Computed values

Task: estimate the PET-MAD-S 1.6 (machine-learned potential) result for Sc4InN5 (space group R-3m).
Answer: C44 126.4 GPa, Hill-averaged Poisson ratio 0.206, longitudinal wave velocity of the polycrystalline aggregate 8.588 km s⁻¹, polycrystalline transverse sound velocity 5.224 km s⁻¹ and Θ_D (elastic) 761.0 K

Task: estimate the MACE-MPA-0 (machine-learned potential) result for Cs2CuF6 (space group Fm-3m, No. 225) (-3% axial strain in the [111] direction).
Answer: energy relative to the unstrained structure 1.231 meV atom⁻¹ and tension-positive uniaxial stress -0.536 GPa

Task: estimate the GGA-PBEsol result for cubic SrNbO3 (biaxially strained by -2.25% in the (110) plane).
Answer: near-Fermi-level density of states (DOS, window half-width ≈ 0.2 eV) 0.226 states/eV per atom, energy relative to the unstrained structure 13.56 meV atom⁻¹ and mean in-plane stress σ_∥ (positive = tensile) -7.585 GPa

Q: What does GLLB-SC give for Tl2As2SnS6 (space group P-3, No. 147) (biaxially strained by -2.4% in the (0001) plane)?
A: The orientationally averaged effective hole mass (harmonic average) is 0.783 m_e.

Task: estimate the rSCAN result for Rb2CuSbCl6 (space group Fm-3m).
Answer: orientationally averaged effective hole mass (harmonic average) 0.408 m_e

Task: estimate the PBE+U result for K3Mn2FeF9 (space group P63/mmc).
Answer: maximum local spin moment 4.650 Bohr magnetons

Task: estimate the GGA-PBEsol result for MoAl12 (space group Im-3, No. 204) (-1% axial strain in the [111] direction).
Answer: calculated E_g 0.00 eV

Task: estimate the revPBE result for rutile-type WO2.
Answer: near-Fermi-level density of states (DOS, window half-width ≈ 0.2 eV) 0.299 states/eV per atom

Task: estimate the LDA result for SrMg4Ti (space group P-6m2, No. 187).
Answer: formation enthalpy 0.20 eV/atom

Task: estimate the LDA result for Ga2S3 (space group Cc, No. 9) (using the Ga2Se3 cell parameters) (remark: doubtful).
Answer: orientationally averaged effective hole mass (harmonic average) 0.785 m_e

Q: What does GGA-PBE give for Mg2TiSiO6 (space group Cm, No. 8)?
A: The ρ is 3.628 g/cm^3, the nearest-neighbor distance averaged over all atoms is 1.846 Å, the lattice parameter along the a axis is 11.16 Å, the unit-cell edge length b is 2.899 Å, the lattice parameter c is 6.471 Å and the lattice angle β of the conventional cell is 105.4 degrees.

Q: What does CHGNet 0.3.0 (machine-learned potential) give for VNbO4 (space group P-421m) (-2.4% biaxial strain in the (110) plane)?
A: The energy relative to the unstrained structure is 17.19 meV atom⁻¹ and the mean in-plane stress σ_∥ (positive = tensile) is -10.68 GPa.

Q: What does r²SCAN give for HfTi2IrSi4 (space group Pm, No. 6) (biaxially strained by +2.4% in the (001) plane, cell otherwise fixed)?
A: The nearest-neighbor distance averaged over all atoms is 2.550 Å, the shortest bond length from Hf to its first coordination sphere is 2.684 Å and the longest Hf bond length in the first coordination shell is 2.860 Å.

Task: estimate the GGA-PBE result for TiTaO4 (space group Pmn2_1, No. 31) (biaxially strained by +1% in the (100) plane).
Answer: lattice parameter along the a axis 2.987 Å, unit-cell edge length b 9.674 Å, lattice parameter c 4.818 Å, ρ 6.984 g/cm^3, nearest-neighbor distance averaged over all atoms 1.982 Å and shortest bond length from O to its first coordination sphere 1.945 Å

Q: What does r²SCAN give for ordered W0.5Mo0.5TaS4 (space group P3m1, No. 156) (at p = 1 GPa) (remark: doubtful)?
A: The near-Fermi-level density of states (DOS, window half-width ≈ 0.4 eV) is 0.312 states/eV per atom.

Q: What does GGA-PBEsol give for ordered ScGa0.5Al0.5O3 (space group R3, No. 146)?
A: The formation enthalpy is -3.05 eV/atom.

Task: estimate the rSCAN result for TaWAl10 (space group P312, No. 149) (remark: doubtful).
Answer: near-Fermi-level density of states (DOS, window half-width ≈ 0.4 eV) 0.264 states/eV per atom

Q: What does GGA-PBE give for Zn3S2Se (space group P3m1) (at 1.5 GPa)?
A: The calculated lowest direct bandgap is 1.696 eV.

Q: What does GGA-PBEsol give for HfGe2Si3N8 (space group C2, No. 5) (biaxially strained by -3% in the (001) plane)?
A: The cell volume per atom is 10.4 A^3/atom.

Q: What does GGA-PBE give for YZrS2 (space group R-3m, No. 166) (at p = 6 GPa)?
A: The cell volume per atom is 18.5 A^3/atom.

Task: estimate the GGA-PBEsol result for fcc Pd.
Answer: C44 77.61 GPa, Hill-averaged Poisson ratio 0.382, longitudinal wave velocity of the polycrystalline aggregate 4.782 km s⁻¹, polycrystalline transverse sound velocity 2.091 km s⁻¹ and Θ_D (elastic) 287.8 K
Measurements on it find a C44 of 72 GPa (cubic, single crystal, 298 K, adiabatic), a Poisson's ratio of 0.39 (fcc), a longitudinal speed of sound of 4.599 km/s (298 K, quasi-isotropic), a transverse speed of sound of 1900 m/s (fcc) and a Debye temperature of 267 K.

Q: What does GGA-PBE give for Ti2PdSi3 (space group C222, No. 21)?
A: The cell volume per atom is 14.7 A^3/atom.

Q: What does PET-MAD-S 1.6 (machine-learned potential) give for Na6CTe (space group P-6m2, No. 187)?
A: The cell volume per atom is 25.0 A^3/atom.

Q: What does PBE+D3(BJ) give for P2Te3 (space group P2_1/c, No. 14)?
A: The calculated E_g is 0.00 eV.